PBEsol gives SnGeTe$_2$ (Cm) a lattice constant a of 7.498 Å, a lattice constant b of 4.294 Å, a lattice constant c of 7.463 Å, a density of 6.543 g/cm³, a mean distance to the nearest neighbour of 2.915 Å and a β of the conventional cell of 109.4 °.

PBE predicts that As substituting for Si (next to 6 Cu and 3 Sc) in ScCuSi (P-62m) (1 in 9) has a lattice constant a of 6.448 Å, a lattice constant c of 3.953 Å, a mean distance from the doped site to its 9 nearest neighbours of 2.656 Å and a change in volume per atom of 0.821 %.

r²SCAN predicts that Sc$_2$InAlO$_6$ (R3) has a lattice constant a of 5.259 Å and a lattice constant c of 13.87 Å.

PBEsol gives cadmium sulphide (CdS) (I4/mmm) ((001) biaxial strain, ε$_∥$ = +3%) a lattice constant a of 3.937 Å and a lattice constant c of 5.293 Å.

LDA gives VIrO$_4$ (Cmmm) a lattice constant a of 6.341 Å, a lattice constant b of 6.357 Å, a lattice constant c of 2.966 Å, a density of 8.533 g/cm³, a mean distance to the nearest neighbour of 1.903 Å and a shortest distance between two atoms of 1.874 Å.

r2SCAN+rVV10 predicts that ScGeBi$_3$Te$_7$ (P3m1) has a lattice constant a of 4.304 Å and a lattice constant c of 24.39 Å.

PBE predicts that $\mathrm{Sb_{Sn}}$ in inverse spinel zinc orthostannate (Imma) (1 in every 4 substituted) has a lattice constant a of 6.125 Å, a lattice constant b of 6.353 Å, a lattice constant c of 8.843 Å, a mean distance from the doped site to its 6 nearest neighbours of 2.078 Å and a change in volume per atom of 1.271 %.

PBE gives $\mathrm{Ga_{Al}}$ in cubic aluminum phosphide (1 in every 16 substituted) a lattice constant a of 5.506 Å, a mean distance from the doped site to its 4 nearest neighbours of 2.390 Å and a change in volume per atom of 0.005 %.